Calculated properties

formula & symmetry & system & theory & remark & result \\
\hline
InAg$_2$ & #62 & neutral C interstitial, 24-atom supercell, Ag-rich conditions & r²SCAN & - & formation energy 3.5 eV \\
GaTiMg$_2$ & #123 & Sc dopant on a Ti site, 1/8 substitution & r²SCAN & - & substitution energy E$_{sub}$ -0.6 eV \\
CoNi11Zn4C2 & Fmmm & - & optPBE-vdW & - & DOS within ~0.4 eV of E$_F$ 0.676 states/eV per atom; spin polarisation of the electronic states near the Fermi level -21.26 %; largest on-site spin moment 1.158 μB \\
SnFr$_2$I$_4$ & - & (100) slab, approximately 9 Å thick, indexed in the ordered unit cell, with Br on the outermost I sites & HSE06 & - & calculated minimum vertical band gap 1.988 eV \\
NbFeF$_6$ & #225 & vanadium dopant on a Nb site, 1/4 substitution & r²SCAN & - & largest on-site spin moment 3.697 μB \\
ZnNi$_2$PdSc$_4$ & #166 & - & r2SCAN+rVV10 & - & DOS within ~0.2 eV of E$_F$ 0.719 states/eV per atom \\
In$_6$NPAs$_4$ & #6 & neutral In vacancy (site 5 of 6), 24-atom supercell, elemental reference states & LDA & doubtful: it includes the strain energy of another functional's geometry & formation energy 2.8 eV \\
TaCu2 & P6/mmm & (11-20) surface, 8.4 Å film & PET-OMat-S (machine-learned potential) & - & surface energy per unit area 2.0 J/m^2 \\
Ag$_2$LiPSe$_4$ & #121 & - & rMGGAC & doubtful & average electron effective mass 0.28 m_e \\
MgScZr2 & P4mm & (110) surface, 4.5 Å film & r2SCAN+SOC & doubtful: it includes the strain energy of another functional's geometry & surface energy per unit area 1.3 J/m^2 \\
SnWS$_2$Se$_2$ & #8 & freestanding sheet, thickness 1 layer & HISS & - & DOS within ~0.2 eV of E$_F$ 0.232 states/eV per atom \\
(0001)-oriented Rh$_2$Cr surface & #194 & film 19.1 angstroms in thickness & r2SCAN+rVV10 & - & DOS within ~0.2 eV of E$_F$ 0.728 states/eV per atom \\